crystal; space group; system; method; remark; result
SrCu2; P6/mmm; -; DFT-PBEsol; -; volume per atom 21 Å^3/atom
Cd₅SnS₅Te; P3m1, trigonal; -; DFT-HSE06; without LO-TO splitting; ω_max(Γ) 257 1/cm
Rb₃KNa₄S₄; I4mm, tetragonal; -; DFT-PBEsol; -; formation energy -1.1 eV per atom
Mg₃Pb₃Se₅Te; P3m1, trigonal; on the lattice of Mg3Cd3Se5Te; DFT-HSE06; -; calculated band gap E_g 1.2 eV
PtPd₂; Cmcm, orthorhombic; -; r²SCAN-L; -; electronic density of states near the Fermi level (within about 0.2 eV) 2.010 states/eV per atom
SrMoF₆; P312, trigonal; -; DFT-HSE06; -; net magnetization 0.2 μ_B/atom
Ca4PNBr2; P2/m; -; DFT-r2SCAN; -; "theoretical density 3.190 g cm⁻³; ⟨d_NN⟩ 2.696 angstrom; unit-cell edge length a 6.896 angstrom; lattice constant b 3.961 angstrom; length of lattice vector c 7.340 angstrom; conventional-cell β 108.6 °"
PdAu5; Cmmm; -; AM05; -; formation energy 0.0 eV per atom